{"formula": "BaCaMg2In2", "sg": "P-3m1, trigonal", "xc": "r2SCAN", "mean Bader basin volume (Ba) [Å³]": 33.4, "mean Bader basin volume (Ca) [Å³]": 15.9, "mean Bader basin volume (Mg) [Å³]": 13.1, "mean Bader basin volume (In) [Å³]": 56.2}
{"formula": "Ag10Si3S11", "sg": "P-1, triclinic", "xc": "r2SCAN", "mean Bader basin volume (Ag) [Å³]": 20.1, "mean Bader basin volume (Si) [Å³]": 5.8, "mean Bader basin volume (S) [Å³]": 24.9}
{"formula": "C2H2N6", "sg": "P2_1/c, monoclinic", "xc": "r2SCAN+rVV10", "mean Bader basin volume (C) [Å³]": 6.3, "mean Bader basin volume (H) [Å³]": 2.2, "mean Bader basin volume (N) [Å³]": 12.7}
{"formula": "Cs3ScSb2Te6", "sg": "C2/m, monoclinic", "xc": "r2SCAN+rVV10", "mean Bader basin volume (Cs) [Å³]": 39.8, "mean Bader basin volume (Sc) [Å³]": 12.3, "mean Bader basin volume (Sb) [Å³]": 25.4, "mean Bader basin volume (Te) [Å³]": 45.1}
{"formula": "K2P3", "sg": "Fddd, orthorhombic", "xc": "r2SCAN+rVV10", "mean Bader basin volume (K) [Å³]": 22.2, "mean Bader basin volume (P) [Å³]": 31.9}
{"formula": "CrSn2V3(PO4)6", "sg": "P1, triclinic", "xc": "r2SCAN+U", "mean Bader basin volume (Cr) [Å³]": 7.7, "mean Bader basin volume (Sn) [Å³]": 23.0, "mean Bader basin volume (V) [Å³]": 7.2, "mean Bader basin volume (P) [Å³]": 2.8, "mean Bader basin volume (O) [Å³]": 15.2}
{"formula": "Pu5Si3", "sg": "I4/mcm", "xc": "r2SCAN", "mean Bader basin volume (Pu) [Å³]": 22.8, "mean Bader basin volume (Si) [Å³]": 24.3}
{"formula": "Sc4IrCu2Ga", "sg": "R-3m, rhombohedral", "xc": "r2SCAN", "mean Bader basin volume (Sc) [Å³]": 11.1, "mean Bader basin volume (Ir) [Å³]": 29.3, "mean Bader basin volume (Cu) [Å³]": 20.0, "mean Bader basin volume (Ga) [Å³]": 24.9}
{"formula": "Sr2MnRhO6", "sg": "I4/m, tetragonal", "xc": "r2SCAN+U", "mean Bader basin volume (Sr) [Å³]": 15.0, "mean Bader basin volume (Mn) [Å³]": 6.7, "mean Bader basin volume (Rh) [Å³]": 10.5, "mean Bader basin volume (O) [Å³]": 11.5}
{"formula": "C18H14N8", "sg": "P2_1/c, monoclinic", "xc": "r2SCAN+rVV10", "mean Bader basin volume (C) [Å³]": 9.2, "mean Bader basin volume (H) [Å³]": 4.6, "mean Bader basin volume (N) [Å³]": 18.9}
{"formula": "Fr2NaAmI6", "sg": "Fm-3m, cubic", "xc": "r2SCAN+rVV10", "mean Bader basin volume (Fr) [Å³]": 49.3, "mean Bader basin volume (Na) [Å³]": 9.3, "mean Bader basin volume (Am) [Å³]": 21.7, "mean Bader basin volume (I) [Å³]": 54.4}
{"formula": "apatite-type Sr5V3O12Cl", "xc": "r2SCAN", "mean Bader basin volume (Sr) [Å³]": 17.1, "mean Bader basin volume (V) [Å³]": 7.5, "mean Bader basin volume (O) [Å³]": 16.1, "mean Bader basin volume (Cl) [Å³]": 29.0}
{"formula": "Ag2ZnZr2F14", "sg": "C2/m, monoclinic", "xc": "r2SCAN", "mean Bader basin volume (Ag) [Å³]": 15.3, "mean Bader basin volume (Zn) [Å³]": 8.5, "mean Bader basin volume (Zr) [Å³]": 9.5, "mean Bader basin volume (F) [Å³]": 15.1}
{"formula": "K4PdP2S8", "sg": "P-1, triclinic", "xc": "r2SCAN+rVV10", "mean Bader basin volume (K) [Å³]": 21.3, "mean Bader basin volume (Pd) [Å³]": 19.5, "mean Bader basin volume (P) [Å³]": 10.4, "mean Bader basin volume (S) [Å³]": 31.8}
{"formula": "Mg4IrAg2", "sg": "R-3m", "xc": "r2SCAN", "mean Bader basin volume (Mg) [Å³]": 6.9, "mean Bader basin volume (Ir) [Å³]": 32.7, "mean Bader basin volume (Ag) [Å³]": 35.3}
{"formula": "BaSr2Si3O9", "sg": "P-1, triclinic", "xc": "r2SCAN", "mean Bader basin volume (Ba) [Å³]": 25.4, "mean Bader basin volume (Sr) [Å³]": 16.7, "mean Bader basin volume (Si) [Å³]": 2.8, "mean Bader basin volume (O) [Å³]": 16.7}